Simulation summary

According to r2SCAN, TiHfGe2C4 in P3m1 (at the lattice parameters of HfTiSi2C4) has an average nearest-neighbor distance of 1.977 Å and an average Ge-site bond length (4 nearest neighbors) of 1.965 Å. According to r2SCAN, TeO3 in R-3c (+3% uniaxial strain along [0001], other dimensions held) has an average nearest-neighbor distance of 1.926 Å, a minimum first-shell coordination distance d_min of Te of 1.926 Å and a largest Te–ligand distance in the first coordination shell of 1.926 Å. According to r2SCAN, AlHf2Si2 in Immm (ε_biax = +1.6% in the (010) plane, all other strains zero) has an average nearest-neighbor distance of 2.577 Å, a minimum first-shell coordination distance d_min of Hf of 2.797 Å and a largest Hf–ligand distance in the first coordination shell of 3.463 Å. At the r2SCAN level, SnSc3O in Pm-3m (at the lattice parameters of La3SnO) shows an average nearest-neighbor distance of 2.737 Å and an average Sc-site bond length (2 nearest neighbors) of 2.527 Å. At the r2SCAN level, ScCuS2 in I-42d (under +1.12% shear between [001] and [110]) shows an average nearest-neighbor distance of 2.353 Å, a minimum first-shell coordination distance d_min of Cu of 2.320 Å and a largest Cu–ligand distance in the first coordination shell of 2.325 Å. According to HSE06, Zn7S3Te4 in Imm2 (+4.5% shear strain between [001] and [100]) has an average nearest-neighbor distance of 2.464 Å, a minimum first-shell coordination distance d_min of S of 2.352 Å and a largest S–ligand distance in the first coordination shell of 2.512 Å. At the r2SCAN level, SnCaO3 in R-3 (ε_biax = +2% in the (0001) plane, all other strains zero) shows an average nearest-neighbor distance of 2.131 Å, a minimum first-shell coordination distance d_min of O of 2.081 Å and a largest O–ligand distance in the first coordination shell of 2.494 Å. At the r2SCAN level, La3Bi6SbAs2 in C2/m (+1% biaxial strain in the (010) plane, other dimensions held) shows an average nearest-neighbor distance of 3.262 Å, a minimum first-shell coordination distance d_min of As of 3.191 Å and a largest As–ligand distance in the first coordination shell of 3.653 Å. According to r2SCAN, TaNb3Ni2 in Fmm2 (on the lattice of TaW3Ni2) has an average nearest-neighbor distance of 2.497 Å and an average Nb-site bond length (15 nearest neighbors) of 2.909 Å. At the r2SCAN level, InNaO2 in P6_3/mmc (at the lattice parameters of NaYO2) shows an average nearest-neighbor distance of 2.340 Å and an average In-site bond length (6 nearest neighbors) of 2.259 Å. At the HSE06 level, BaSbO3 in R3 (on the lattice of BaBiO3) shows an average nearest-neighbor distance of 2.163 Å and an average Sb-site bond length (6 nearest neighbors) of 2.212 Å. At the r2SCAN level, TiSc2Te4 in Cmmm (at the lattice parameters of Sc2HfTe4) shows an average nearest-neighbor distance of 2.888 Å and an average Ti-site bond length (6 nearest neighbors) of 2.885 Å.